Formula; Space group; Functional; Result
La2PtAgZn; P2_1/m; r2SCAN; "nearest-neighbour bond length d(Pt–Zn) 2.56 Å; nearest-neighbour bond length d(Ag–Zn) 2.75 Å; nearest-neighbour bond length d(La–Pt) 3.00 Å"
La3Mg2In3; Immm; r2SCAN; "nearest-neighbour bond length d(Mg–In) 3.01 Å; nearest-neighbour bond length d(La–Mg) 3.31 Å; nearest-neighbour bond length d(La–In) 3.41 Å"
Sc3Al; P6_3/mmc; r2SCAN; "nearest-neighbour spacing d(Sc–Sc) 3.06 Å; nearest-neighbour bond length d(Sc–Al) 3.09 Å"
Ba3YTi2O8; P-1; r2SCAN+U; "nearest-neighbour bond length d(Ti–O) 1.82 Å; nearest-neighbour bond length d(Y–O) 2.18 Å; nearest-neighbour bond length d(Ba–O) 2.71 Å"
Ca2CrTaO6; P2_1/c; r2SCAN+U; "nearest-neighbour bond length d(Ta–O) 1.98 Å; nearest-neighbour bond length d(Cr–O) 1.99 Å; nearest-neighbour bond length d(Ca–O) 2.34 Å"
Cu2IrCl8; P-1; r2SCAN+rVV10; "nearest-neighbour bond length d(Cu–Cl) 2.24 Å; nearest-neighbour bond length d(Ir–Cl) 2.32 Å"
MgPtAl3; P2_1/m; r2SCAN; "nearest-neighbour bond length d(Pt–Al) 2.49 Å; nearest-neighbour bond length d(Mg–Pt) 2.78 Å"
Pd6Ga2Al; P4_2/mnm; r2SCAN; "nearest-neighbour bond length d(Pd–Al) 2.50 Å; nearest-neighbour bond length d(Pd–Ga) 2.59 Å"
Ra2AmIrO6; Fm-3m; r2SCAN; "nearest-neighbour bond length d(Ir–O) 2.00 Å; nearest-neighbour bond length d(Am–O) 2.25 Å; nearest-neighbour bond length d(Ra–O) 3.01 Å"
Mg3Co3(AsO4)4; P2_1/c; r2SCAN+U; "nearest-neighbour bond length d(As–O) 1.65 Å; nearest-neighbour bond length d(Mg–O) 1.95 Å; nearest-neighbour bond length d(Co–O) 1.98 Å"
AgAuS3; P21/c; r2SCAN; "nearest-neighbour spacing d(S–S) 2.09 Å; nearest-neighbour bond length d(Au–S) 2.29 Å; nearest-neighbour bond length d(Ag–S) 2.50 Å"
CuAuNb2S4; P-3m1; r2SCAN; "nearest-neighbour bond length d(Cu–S) 2.14 Å; nearest-neighbour bond length d(Au–S) 2.32 Å; nearest-neighbour bond length d(Nb–S) 2.47 Å"
BeInAlS4; I-4; r2SCAN; "nearest-neighbour bond length d(Be–S) 2.12 Å; nearest-neighbour bond length d(Al–S) 2.26 Å; nearest-neighbour bond length d(In–S) 2.48 Å"
TaVW2; F-43m; r2SCAN; "nearest-neighbour bond length d(Ta–V) 2.73 Å; nearest-neighbour bond length d(Ta–W) 2.73 Å; nearest-neighbour bond length d(V–W) 2.73 Å"
WMoRhIr; Pmmm; r2SCAN; "nearest-neighbour bond length d(Rh–Ir) 2.75 Å; nearest-neighbour bond length d(W–Mo) 2.75 Å"
La2PtAl6Si4; R-3m; r2SCAN; "nearest-neighbour bond length d(Al–Si) 2.51 Å; nearest-neighbour bond length d(Pt–Al) 2.53 Å; nearest-neighbour bond length d(La–Si) 3.07 Å"
MgIrPdAl; F-43m; r2SCAN; "nearest-neighbour bond length d(Ir–Al) 2.65 Å; nearest-neighbour bond length d(Mg–Ir) 2.65 Å; nearest-neighbour bond length d(Mg–Pd) 2.65 Å"
K4Pu2Br9; P-3c1; r2SCAN+U; "nearest-neighbour bond length d(Pu–Br) 2.91 Å; nearest-neighbour bond length d(K–Br) 3.25 Å"
Li4Ba2InSb3; P-4m2; r2SCAN+rVV10; "nearest-neighbour bond length d(Li–Sb) 2.70 Å; nearest-neighbour bond length d(Li–In) 2.86 Å; nearest-neighbour bond length d(Ba–Sb) 3.57 Å"
UP2S7; Fddd; r2SCAN+rVV10; "nearest-neighbour bond length d(P–S) 2.00 Å; nearest-neighbour bond length d(U–S) 2.81 Å"
RbCeCoSe3; Cmcm; r2SCAN+rVV10; "nearest-neighbour bond length d(Co–Se) 2.41 Å; nearest-neighbour bond length d(Ce–Se) 2.90 Å; nearest-neighbour bond length d(Rb–Se) 3.41 Å"
Li2Pd4HgPb; R-3m; r2SCAN; "nearest-neighbour bond length d(Li–Pd) 2.71 Å; nearest-neighbour bond length d(Pd–Pb) 2.74 Å; nearest-neighbour bond length d(Pd–Hg) 2.76 Å"
CsAg2ClF2; P21/m; r2SCAN+rVV10; "nearest-neighbour bond length d(Ag–F) 2.29 Å; nearest-neighbour bond length d(Ag–Cl) 2.61 Å; nearest-neighbour bond length d(Cs–F) 2.83 Å"
LaSmCr2O8; I-4m2; r2SCAN+U; "nearest-neighbour bond length d(Cr–O) 1.70 Å; nearest-neighbour bond length d(Sm–O) 2.41 Å; nearest-neighbour bond length d(La–O) 2.44 Å"
CaY3Mn4Si4; P4mm; r2SCAN; "nearest-neighbour bond length d(Mn–Si) 2.54 Å; nearest-neighbour bond length d(Y–Si) 2.99 Å; nearest-neighbour bond length d(Ca–Si) 3.01 Å"
La4RhGa; C2/c; r2SCAN; "nearest-neighbour bond length d(La–Rh) 2.79 Å; nearest-neighbour bond length d(La–Ga) 3.19 Å"
FeCo3Ga2; P-3m1; r2SCAN; "nearest-neighbour bond length d(Co–Ga) 2.42 Å; nearest-neighbour bond length d(Fe–Co) 2.46 Å"
BaCuAsF; P4/nmm; r2SCAN; "nearest-neighbour bond length d(Cu–As) 2.45 Å; nearest-neighbour bond length d(Ba–F) 2.64 Å"
Zr5TaN6; C2/m; r2SCAN; "nearest-neighbour bond length d(Ta–N) 2.23 Å; nearest-neighbour bond length d(Zr–N) 2.27 Å"
RbAgHCl3; C2/m; r2SCAN+rVV10; "nearest-neighbour bond length d(H–Cl) 1.31 Å; nearest-neighbour bond length d(Ag–Cl) 2.34 Å; nearest-neighbour bond length d(Rb–Cl) 3.25 Å"
Zr2Ni3Zn; P6_3/mmc; r2SCAN; "nearest-neighbour spacing d(Ni–Ni) 2.45 Å; nearest-neighbour bond length d(Ni–Zn) 2.47 Å; nearest-neighbour bond length d(Zr–Ni) 2.83 Å"
TbFeGe2; P2_1/m; r2SCAN; "nearest-neighbour bond length d(Fe–Ge) 2.30 Å; nearest-neighbour bond length d(Tb–Ge) 3.06 Å"